Crystal & Case & Theory & Remark & Result \\
\hline
reaction Rh(EtCp)* → Rh(cyclo[C(CHCH3)CHCHCHCH])* + H* on Rh(111) & - & harmonic transition-state theory on rev-vdW-DF2 & this method missed its lab check on barriers & log10(k_1/s⁻¹), forward step, T = 200 °C 5.4; log10(k_1/s⁻¹), forward step, T = 300 °C 6.6; log10(k_1/s⁻¹), forward step, T = 400 °C 7.5; log10(k_rev/s⁻¹) at 300 °C, per site at unit coverages 4.0 \\
CH3N(ads) → CH2N(ads) + H(ads) on CoSi(100) with mixed Co/Si termination & - & harmonic transition-state theory on optB88-vdW//rev-vdW-DF2 & the same calculation in rev-vdW-DF2 missed its lab check on barriers & log10(k_1/s⁻¹), forward step, T = 200 °C 5.8; log10(k_1/s⁻¹), forward step, T = 300 °C 7.0; log10(k_1/s⁻¹), forward step, T = 400 °C 7.8; log10(k_rev/s⁻¹) at 300 °C, per site at unit coverages 10.2 \\
the reaction Al(CH3)F* → Al(CH3)* + F* on W(110) & - & harmonic transition-state theory on optB88-vdW//rev-vdW-DF2 & the same calculation in rev-vdW-DF2 missed its lab check on barriers & log10(k_1/s⁻¹), forward step, T = 200 °C 8.3; log10(k_1/s⁻¹), forward step, T = 300 °C 9.1; log10(k_1/s⁻¹), forward step, T = 400 °C 9.7; log10(k_rev/s⁻¹) at 300 °C, per site at unit coverages 10.9 \\
surface reaction MoBr4_ads → MoBr3_ads + Br_ads on single-crystal Mo(110) & - & harmonic transition-state theory on optB88-vdW//rev-vdW-DF2 & the same calculation in rev-vdW-DF2 missed its lab check on barriers; the path may rise further; it probably has a faster way to split; only an estimate, as no saddle converged; a reactant or product has no intact minimum; further bonds break past the saddle & log10(k_1/s⁻¹), forward step, T = 200 °C 12.1; log10(k_1/s⁻¹), forward step, T = 300 °C 12.1; log10(k_1/s⁻¹), forward step, T = 400 °C 12.1; log10 of the fraction of gas-phase collisions with the surface that lead to reaction at 300 °C 0.0 \\
the reaction Al(CH3)3* + TiCl4* → Al(CH3)3Cl* + TiCl3* on Al-terminated γ-TiAl(110) & - & harmonic transition-state theory on RPBE//rev-vdW-DF2 & only an estimate, as no saddle converged; further bonds break past the saddle & 200 °C forward rate constant per site at unit coverages, log10(k/s⁻¹) -6.9; 300 °C forward rate constant per site at unit coverages, log10(k/s⁻¹) -3.7; 400 °C forward rate constant per site at unit coverages, log10(k/s⁻¹) -1.4 \\
elementary step RuO2* → RuO* + O* on O-covered Ru(0001) with 3.9 preadsorbed O atoms per nm² & supercell area of 1.02 nm² & harmonic transition-state theory on rev-vdW-DF2 & this method missed its lab check on clean surfaces' barriers; the layer rearranges into a higher form than its reference, and a lower one may exist & log10(k_1/s⁻¹), forward step, T = 200 °C 7.4; log10(k_1/s⁻¹), forward step, T = 300 °C 8.3; log10(k_1/s⁻¹), forward step, T = 400 °C 9.0; log10(k_rev/s⁻¹) at 300 °C, per site at unit coverages 9.6 \\
H loss from cyclo[CCCHCHCHCH]* to the surface, giving cyclo[CCCCHCHCH]* + H*, on Ir(111) & - & harmonic transition-state theory on RPBE//rev-vdW-DF2 & - & log10(k_1/s⁻¹), forward step, T = 200 °C 0.4; log10(k_1/s⁻¹), forward step, T = 300 °C 2.6; log10(k_1/s⁻¹), forward step, T = 400 °C 4.1; log10(k_rev/s⁻¹) at 300 °C, per site at unit coverages 8.6 \\
the reaction SiHCl2* → SiCl2* + H* on Si-terminated MnP-type RhSi(011) (axes b < a < c) & - & harmonic transition-state theory on r²SCAN+rVV10//rev-vdW-DF2 & the same calculation in rev-vdW-DF2 missed its lab check on barriers & log10(k_1/s⁻¹), forward step, T = 200 °C 9.7; log10(k_1/s⁻¹), forward step, T = 300 °C 10.3; log10(k_1/s⁻¹), forward step, T = 400 °C 10.8; log10(k_rev/s⁻¹) at 300 °C, per site at unit coverages 8.6 \\
elementary step Ta(HN(CH3)2)(NH)* → Ta(NH)* + HN(CH3)2* over ε-TaN(10-11) with N termination & - & harmonic transition-state theory on r²SCAN+rVV10//rev-vdW-DF2 & the same calculation in rev-vdW-DF2 missed its lab check on barriers; the barrier may be too low, as DFT didn't follow the whole path; the barrier may be far too high, as the path may not begin at the reactant's lowest pose & log10(k_1/s⁻¹), forward step, T = 200 °C 1.0; log10(k_1/s⁻¹), forward step, T = 300 °C 3.1; log10(k_1/s⁻¹), forward step, T = 400 °C 4.6; log10(k_rev/s⁻¹) at 300 °C, per site at unit coverages 1.6 \\
*MoCl5 → *MoCl4 + *Cl on t-MoSi2(112) (tetragonal phase, Si-terminated) & - & harmonic transition-state theory on rev-vdW-DF2 & this method missed its lab check on barriers & log10(k_1/s⁻¹), forward step, T = 200 °C 12.0; log10(k_1/s⁻¹), forward step, T = 300 °C 12.2; log10(k_1/s⁻¹), forward step, T = 400 °C 12.3; log10(k_rev/s⁻¹) at 300 °C, per site at unit coverages 6.6; log10 of the fraction of gas-phase collisions with the surface that lead to reaction at 300 °C 0.0 \\
the reaction CHCHCHCHCH* → CHCHCHCCH* + H* on Si-terminated NbSi2(10-12) & - & harmonic transition-state theory on r²SCAN+rVV10//rev-vdW-DF2 & the same calculation in rev-vdW-DF2 missed its lab check on barriers & log10(k_1/s⁻¹), forward step, T = 200 °C 6.5; log10(k_1/s⁻¹), forward step, T = 300 °C 7.6; log10(k_1/s⁻¹), forward step, T = 400 °C 8.5; log10(k_rev/s⁻¹) at 300 °C, per site at unit coverages 3.0 \\
elementary step SiF3I* + * → SiF2I* + F* on CoSi2(111) with Si termination & - & harmonic transition-state theory on r²SCAN+rVV10//rev-vdW-DF2 & the same calculation in rev-vdW-DF2 missed its lab check on barriers; a lower path, on which other bonds change too, may exist & log10(k_1/s⁻¹), forward step, T = 200 °C 0.7; log10(k_1/s⁻¹), forward step, T = 300 °C 2.7; log10(k_1/s⁻¹), forward step, T = 400 °C 4.1; log10(k_rev/s⁻¹) at 300 °C, per site at unit coverages -2.9; log10 of the fraction of gas-phase collisions with the surface that lead to reaction at 300 °C -10.7 \\